Computed values

PBEsol gives TiRhCoTl in I-4m2, tetragonal a magnetic moment of 0.00 μB/atom. LDA gives Nb2Sn3SSe9 in P3m1, trigonal (+1.5% biaxial strain in the (0001) plane) a density of states within about 0.4 eV of the Fermi level of 0.334 states/eV per atom.